DFT results

compound; space group; case; functional; density of states within about 0.2 eV of the Fermi level [states/eV per atom]
La₂AgIn₃; P3m1, no. 156; at 6 GPa; r2SCAN+SOC; 0.169